formula	system	method	remark	ground-state partial charge on Mo from Bader analysis [e]	Bader charge of Mo with the core hole (hole charge included) [e]
bare (110)-oriented molybdenum surface	surface Mo atom (bonded to 10 Mo, and to C and Ga of the adsorbate; 0.1 Å above the adsorbate-free surface's top heavy atom; one of 3 alike) beside intact adsorbed GaMe3, coverage 0.89 × 10¹⁴ cm⁻²	r2SCAN on r2SCAN+rVV10 geometries	at best metastable, as a reacted form is lower	0.11	-0.34